First-principles data

interface of BaTiO₃ with KNbO₃, pseudomorphic on SrTiO₃(001) / a dielectric-dependent hybrid + SOC (remark: the hole barrier from the first layer into the second missed its lab check) / valence band step from the second layer to the first layer: 0.230 eV